We ran DFT (r2SCAN) on the Al6CdGa3Hg3Ir8Pt3 (001) surface [No. 25] and found that its E_surf is 0.4 J/m².